DFT results

compound; case; functional; remark; result
free-standing (010) slab of polar orthorhombic (Pca21) HfO2 with 6 cation layers; bulk P along [001], NH-substituted surfaces (2 O replaced per 26 Å² on each); r2SCAN on r2SCAN+rVV10 geometries; "not checked against measurements; the bare film is only metastable"; energy per O-to-NH exchange on the clean film by reaction with NH3 and loss of H2O (products minus reactants) 0.922 eV
substrate-free Hf0.5Zr0.5O2 film 6 cation layers thick, cut parallel to the (001) plane of the tetragonal P42/nmc crystal; Miller indices referred to a 3.6 × 3.6 × 5.2 Å cell, alternating Hf and Zr planes, 1 O each replaced by 2 F per surface per 26 Å² cell; one-shot HSE06 on r2SCAN+rVV10 orbitals and geometries; "not checked against measurements; the film left that phase as it relaxed, and what it became depends on the search; the bare film is only metastable"; reaction energy ΔE_r of the pristine film with HF, releasing H2O, per O replaced by 2 F (negative if favourable) -2.786 eV
free-standing (001) slab of polar orthorhombic (Pca21) ZrO2 with 6 cation layers; polar axis c, with 1 × (O²⁻ added on the positive face and O²⁻ taken off on the negative face) per 27 Å² cell, faces named by its polarization as cut; r2SCAN on r2SCAN+rVV10 geometries; "not checked against measurements; the film left that phase as it relaxed, and what it became depends on the search; rough, as the bare film leaves this phase"; reaction energy per pair of charges placed on the surfaces, relative to the clean slab (negative if favourable) 0.000 eV